Calculated properties

- Tl<sub>2</sub>AsF<sub>5</sub> (No. 63): r2SCAN+rVV10 electrons per atom (filled shells, As 4p) 1.4, band centre from the valence band top (filled shells, As 4p) -4.77 eV, electrons per atom (filled shells, F 2p) 5.6, band centre from the valence band top (filled shells, F 2p) -3.69 eV
- Sn<sub>2</sub>Mg<sub>6</sub>Si (No. 71): DFT (r2SCAN) electrons per atom (filled shells, Sn 5s) 1.7, band centre from the valence band top (filled shells, Sn 5s) -7.78 eV, electrons per atom (filled shells, Sn 5p) 4.7, band centre from the valence band top (filled shells, Sn 5p) -2.34 eV, electrons per atom (filled shells, Si 3p) 4.6, band centre from the valence band top (filled shells, Si 3p) -2.57 eV
- Au<sub>4</sub>Pd<sub>2</sub>Pu (No. 139): DFT (r2SCAN) electrons per atom (filled shells, Au 5d) 9.7, band centre from the Fermi level (filled shells, Au 5d) -4.70 eV
- Sn<sub>4</sub>Au<sub>2</sub>La<sub>3</sub> (No. 12): DFT (r2SCAN) electrons per atom (filled shells, Sn 5s) 1.4, band centre from the Fermi level (filled shells, Sn 5s) -7.71 eV, electrons per atom (filled shells, Sn 5p) 2.9, band centre from the Fermi level (filled shells, Sn 5p) -2.63 eV